At the r²SCAN+U level, huebnerite manganese tungstate shows a mean net atomic charge of Mn from Bader analysis of 1.63 e, a mean net atomic charge of W from Bader analysis of 3.16 e and a mean net atomic charge of O from Bader analysis of -1.20 e.
At the r²SCAN+rVV10 level, C18H15Cl2NO3 (P-1) shows an avg. Bader vol. (C) of 9.2 Å3, an avg. Bader vol. (H) of 6.4 Å3, an avg. Bader vol. (O) of 16.8 Å3, an avg. Bader vol. (N) of 22.0 Å3 and an avg. Bader vol. (Cl) of 30.7 Å3.
According to DFT (r2SCAN), SrIn4Ge2 (Cmmm) has a CIELAB lightness of 88, a CIELAB a* of 0.00, a CIE b* of 2 and a CIELAB chroma C* of 2.
At the DFT (r2SCAN) level, Ta5Nb4Sn2 (P-1) shows a nearest-neighbour spacing d(Ta–Ta) of 2.78 angstrom, a shortest Ta–Nb bond length of 2.80 angstrom and a shortest Nb–Sn bond length of 2.85 angstrom.